Compound	Symmetry	System	Method	Remark	Result
Mo4VGe3	C2/c	neutral Mo vacancy, 32-atom cell, from the pure elements	r²SCAN+SOC	doubtful: it includes the strain energy of another functional's geometry	E_form 1.19 eV
Cu3AsS2Se2	Fmm2	P on the As site, 1 in 4	DFT (PBEsol)	-	substitution energy E_sub -0.24 eV
Pt9Zr2Y	P4/mmm	neutral Pt vacancy (site 1 of 4), 24-atom cell, from the pure elements	vdW-DF2	doubtful: it includes the strain energy of another functional's geometry	E_form 1.11 eV
InPt7	Fm-3m	Cd on the In site, 1 in 8	DFT (PBEsol)	-	density of states within about 0.4 eV of the Fermi energy 1.141 states/eV per atom